DFT results

crystal, space group, theory, real permittivity ε′ at 633 nm, imaginary permittivity ε″ at 633 nm
BiSn2Sb, "R-3m, rhombohedral", r2SCAN+rVV10, -39, 17
Au4Ca2SrBa, "R-3m, rhombohedral", r²SCAN, -6.1, 6.2